DFT results

compound & space group & case & functional & remark & shortest Ta–C distance among the neighbors of Ta and of its initial site [angstrom] & Ta–C bond-stretching force constant (closest C atom among the neighbours of Ta and of its original site) [eV/Å²] & distance r(Ta–C) for the 2nd to 3rd nearest of the C atoms adjacent to Ta or to its site before relaxation [angstrom] & k_stretch(Ta–C) for the 2nd–3rd nearest C neighbouring Ta or its starting site [eV/Å²] & Ta–Si distance for the 2 nearest Si atoms among the neighbors of Ta and of its initial site [angstrom] & Ta–Si stretching force constant for the 2 nearest Si atoms among the neighbors of Ta and of its initial site [eV/Å²] \\
\hline
4H-SiC & P63mc & substitutional Ta on the C site (Ta_C), 4H, Ta_C(k), q = +3, Ta atom relaxed off-site, akin to an Ta_i–vacancy complex & DFT-PBEsol & from a small supercell, whose images affect the defect strongly & 2.10 & 13.1 & 2.12 & 11.7 & 2.34 & 17.5 \\